## CdHgZn2S4 (space group I-42m), on the lattice of MgHgZn2S4
GLLB-SC results
theoretical band gap Eg: 2.13 eV

## HfPtCuIn (space group P4/nmm, no. 129)
DFT-PBEsol results
theoretical band gap Eg: 0.00 eV

## CsCrSb2S7 (space group C2, no. 5), moments aligned ↑↑↓
PBEsol+U results
theoretical band gap Eg: 1.29 eV

## Cs2RbKCd4Sb4 (space group C2/m, no. 12)
PBE0 results
theoretical band gap Eg: 1.31 eV

## Nb2CoZn (space group P4/mmm, no. 123)
DFT (LDA) results
theoretical band gap Eg: 0.00 eV

## bcc SF6, at a pressure of 8 GPa
MGGAC results
theoretical band gap Eg: 8.35 eV

## C13H6F3I2N (space group P212121, no. 19), at a pressure of 6 GPa
HSE06+D3 results
theoretical band gap Eg: 2.50 eV

## Hf2TiPd4P4 (space group Pm, no. 6), under uniaxial strain of -2.25% in the [001] direction, other dimensions fixed
GAM results
theoretical band gap Eg: 0.00 eV